First-principles data

Crystal; System; Theory; Remark; Quadrupole coupling C_Q of ⁷¹Ga [MHz]
amorphous InGaZnO4; Ga atom (bonded to 4 O at 1.82 to 1.88 Å), quenched, defect-free, sample ID 4; HSE06 on r2SCAN geometries; "such values missed their lab check; a learned potential made the glass"; 16.8